Computed values

r2SCAN predicts that Cs₂KSc₃F₁₂ (space group R3̄m, rhombohedral) has a F 2p electron count per atom (filled states) of 5.6 and an occupied F 2p band center relative to the valence band maximum of -1.20 eV.
r2SCAN gives Bi₃Mg₂Nb₃O₁₄ (space group R3̄m, rhombohedral) a calculated electronic band gap of 2.74 eV.
r2SCAN gives ZrCo₆Si₆ (space group P6/mmm, hexagonal) a formation energy of -0.46 eV per atom.
r²SCAN+rVV10 shifted to the HSE06 gap predicts that C₂₈H₃₄CuN₄O₆ (space group P1̄, triclinic) has a photon energy hν at the 1 per micron onset of direct absorption of 4.54 eV, a calculated excess of the optical onset over the energy gap of 0.64 eV, a photon energy hν at the 10 per micron onset of direct absorption of 5.63 eV, an α_direct at λ = 589 nm of 0.00 per μm and a limiting efficiency of a 0.5-micrometre-thick solar cell based on the direct absorption spectrum of 0.0 %.
r²SCAN+rVV10 gives Sn₄AsSe₆ (space group Cc, monoclinic) a mean net atomic charge of Sn from Bader analysis of 0.94 e, a mean net atomic charge of As from Bader analysis of 0.40 e and a mean net atomic charge of Se from Bader analysis of -0.69 e.
r2SCAN gives sodium tetrafluorobromate (space group I4/mcm, tetragonal) an energy offset between the first and second valence bands of 0.00 eV.
r2SCAN gives SrSn (space group Pnma, orthorhombic) an elastic stiffness C11 of 60.6 GPa, an elastic stiffness C12 of 22.1 GPa, an elastic stiffness C13 of 21.2 GPa, an elastic stiffness C22 of 76.3 GPa, an elastic stiffness C23 of 19.6 GPa and an elastic stiffness C33 of 62.3 GPa.
r2SCAN gives TiIrGe (space group Pnma, orthorhombic) a CIE L* of 76, a CIE a* of 2, a CIE 1976 b* coordinate of 1 and a CIELAB chroma C* of 2.
r2SCAN predicts that Rh₃Ga₂Al₂ (space group R3̄m, rhombohedral) has a mean Rh Bader volume of 21.0 Å³, a mean Ga Bader volume of 14.1 Å³ and a mean Al Bader volume of 5.8 Å³.
HSE06 gives C₃H₇N₅O₆ (space group P1̄, triclinic) a calculated electronic band gap of 4.42 eV.
r²SCAN+U gives LiCaVF6 (space group P312) a mh* (∥ c) of 34 m₀.
r²SCAN+U gives MnCrV₄O₁₂ (space group P1, triclinic) an elastic stiffness C45 of -2.0 GPa, an elastic stiffness C46 of -2.8 GPa and an elastic stiffness C56 of 0.9 GPa.
r²SCAN with spin–orbit coupling gives Na₃AsSe₃ (space group P2₁3, cubic) a magnitude of the valence-band spin splitting of 61 meV and a conduction-electron spin splitting of 13 meV.
r2SCAN gives cadmium metaarsenate (space group P3̄1m, trigonal) an electric field gradient (EFG) Vzz at oxygen nuclei of -12.5 ×10²¹ V/m², an asymmetry parameter η of the O EFG tensor of 0.62, a magnitude of e²qQ/h at the O site of 7.74 MHz and a highest O NQR frequency of 2.18 MHz.
r²SCAN+rVV10 gives ordered Cs₀.₂₅Li₀.₇₅I (space group Pm, monoclinic) an E_hull of 6 meV atom⁻¹, a cohesive energy Ec of 2.90 eV per atom, a mass density of 3.83 g/cc and a SOC-corrected formation energy of -1.454 eV per atom.
r2SCAN gives Eu₂ThH₈ (space group Immm, orthorhombic) a magnitude of ms(Eu) with SOC of 6.53 μB.
r2SCAN predicts that TbCu₄Al₈ (space group I4/mmm, tetragonal) has a shear modulus of 73.4 GPa, a modulus of elasticity in tension of 181 GPa, a negative ratio of transverse to axial strain of 0.24, a mass density of 5.37 g/cc, a K of 114 GPa and an elastic anisotropy index Aᵁ of 0.03.
r2SCAN gives BiPd₂Se₃ (space group P3̄m1, trigonal) a Bi 6s electron count per atom (filled states) of 1.9, an EF-referenced center of mass of the occupied Bi 6s partial DOS of -10.87 eV, a Bi 6p electron count per atom (filled states) of 2.6, an EF-referenced center of mass of the occupied Bi 6p partial DOS of -3.35 eV, a Pd 4d electron count per atom (filled states) of 9.0 and an EF-referenced center of mass of the occupied Pd 4d partial DOS of -3.34 eV.
r²SCAN+rVV10 predicts that C9H11N3O2S (space group P-1) has a dNN(C–S) of 1.69 Å.
r2SCAN predicts that Tl₃Sc(BO₃)₂ (space group P3̄m1, trigonal) has an electric field gradient (EFG) Vzz at scandium nuclei of 0.36 ×10²¹ V/m², an asymmetry parameter η of the Sc EFG tensor of 0.00, a magnitude of e²qQ/h at the Sc site of 1.94 MHz, a highest Sc NQR frequency of 0.415 MHz, an electric field gradient (EFG) Vzz at boron nuclei of 2.68 ×10²¹ V/m² and an asymmetry parameter η of the B EFG tensor of 0.00.
r2SCAN predicts that W₂B₃ (space group Imm2, orthorhombic) has a V/N of 9.7 A^3/atom.
HSE06 predicts that Tl₆TeO₆ (space group R3̄, rhombohedral) has a calculated electronic band gap of 2.53 eV.
r2SCAN predicts that VRhGe (space group Pnma, orthorhombic) has a maximum spin moment within an atomic sphere of 1.93 μB and an energy of the lowest competing magnetic order relative to the lowest altermagnetic order of -39 meV per magnetic atom.
r2SCAN gives ordered MgHf₀.₅Zr₁.₅N₃ (space group C2/m, monoclinic) a dNN(Hf–N) of 2.23 Å, a dNN(Zr–N) of 2.25 Å and a dNN(Mg–N) of 2.26 Å.
r2SCAN gives SrAu4GaAl8 (space group P4mm) (remark: metallic, and in good metals electrons carry most of the heat) a Pugh's ratio B/G of 2.25, a compressional wave velocity of 4.68 km s⁻¹, a transverse speed of sound of 2.47 km s⁻¹, a vm of 2.76 km s⁻¹, a Debye temperature θD of 308 K and a minimum lattice thermal conductivity of 0.75 W m-1 K-1.
r2SCAN gives Ba₅Al₅P (space group P6̄m2, hexagonal) a formation energy of -0.47 eV per atom.
r2SCAN gives Cs₂BaPb₄ (space group Cmcm, orthorhombic) an electric field gradient (EFG) Vzz at cesium nuclei of -4.87 ×10²¹ V/m², an asymmetry parameter η of the Cs EFG tensor of 0.67, a magnitude of e²qQ/h at the Cs site of 0.404 MHz, a highest Cs NQR frequency of 0.082 MHz, an electric field gradient (EFG) Vzz at barium nuclei of 10.2 ×10²¹ V/m² and an asymmetry parameter η of the Ba EFG tensor of 0.52.
r2SCAN predicts that SrCa2Pd6PtB2 (space group R-3m) has a Sr 4d PDOS at EF (states/eV/Sr atom) of 0.12, a Ca 3d PDOS at EF (states/eV/Ca atom) of 0.17, a Pd 4d PDOS at EF (states/eV/Pd atom) of 0.10, a Pt 5d PDOS at EF (states/eV/Pt atom) of 0.14 and a B 2p PDOS at EF (states/eV/B atom) of 0.30.
r2SCAN gives Ca₃Mg₂In (space group Cmmm, orthorhombic) an elastic stiffness C44 of 34.7 GPa, an elastic stiffness C55 of 34.0 GPa and an elastic stiffness C66 of 8.2 GPa.
r2SCAN gives Pt₂ZnIn₂ (space group Immm, orthorhombic) a Fermi-level density of states g(EF) in the presence of SOC of 0.32 per eV per atom.
r²SCAN+U gives LuV₂O₆ (space group P1̄, triclinic) a Pugh's ratio B/G of 1.63, a compressional wave velocity of 5.83 km s⁻¹, a transverse speed of sound of 3.39 km s⁻¹, a vm of 3.76 km s⁻¹, a Debye temperature θD of 494 K and a minimum lattice thermal conductivity of 1.4 W m-1 K-1.
r2SCAN gives BaMg₂Al (space group Cmcm, orthorhombic) a width of the hyperbolic frequency range of 0.00 eV and an average interband ε₂ between 800 and 2500 nm of 27.